formula & case & method & remark & result \\
\hline
amorphous Ga$_2$O$_3$ & Ga atom (bonded to 4 O; 3.51 Å from the defect) at interstitial H (charge -1; as a hydroxyl; nearest metals Ga at 2.4 Å, Ga at 2.4 Å, Ga at 2.8 Å, Ga at 3.2 Å and Ga at 3.4 Å) & LAK on r²SCAN geometries & such values missed their lab check; a learned potential made the glass; metals trap two of the electrons, and in HSE06 such forms are almost never as stable as charge +1; includes a lasting rearrangement of the glass; the sign means little, as η is near 1 & ⁷¹Ga quadrupole coupling constant (C_Q) -13.1 MHz \\
a-InGaZnO$_4$ (cooling rate 270 K/ps) & Ga atom (bonded to 4 O at 1.84 to 1.91 Å), non-defective cell, melt-quench realization 3 & r²SCAN with semicore states & such values missed their lab check; a learned potential made the glass & ⁷¹Ga quadrupole coupling constant (C_Q) 15.2 MHz \\
amorphous In-Ga-Zn oxide (In:Ga:Zn = 2:2:1) & Ga atom (bonded to 4 O; 2.50 Å from the defect) at interstitial H (charge -1; as H on metal; nearest metals Zn at 1.8 Å, In at 1.8 Å, Ga at 2.5 Å, Ga at 3.1 Å and In at 3.2 Å) & r²SCAN & such values missed their lab check; a learned potential made the glass; usually not the lowest form at this charge & ⁷¹Ga quadrupole coupling constant (C_Q) -13.3 MHz; η$_Q$ 0.63 \\